| Formula | Symmetry | Method | Result |
|---|---|---|---|
| Zr2PdPt | Pmn21 | r²SCAN | bare conduction-electron plasma energy E$_p$ 3.03 eV; smallest principal value of unscreened ħω_p 2.77 eV; position of the lowest plasmon resonance 14.35 eV; solar absorptivity of the opaque material 45 %; luminous transmittance of a 10 nm thick film 27 %; hyperbolic window width 0.00 eV |
| half-Heusler NbIrSn | - | r²SCAN | mean Nb Bader volume 15.1 Å^3; mean Ir Bader volume 24.6 Å^3; mean Sn Bader volume 20.0 Å^3 |
| Sr4NiRh3O12 | Im-3m | r2SCAN+U | Sr 4d partial density of states at the Fermi level per eV per Sr atom 0.055; Ni 3d partial density of states at the Fermi level per eV per Ni atom 0.055; Rh 4d partial density of states at the Fermi level per eV per Rh atom 1.01; O 2p partial density of states at the Fermi level per eV per O atom 0.18 |
| Cs4B2O5 | Cm | r²SCAN | effective electron mass at 8° to the [10$\bar{1}$] direction 0.54 m0; m$_e$* along b 0.56 m0; effective electron mass at 10° to the [101] direction 0.61 m0 |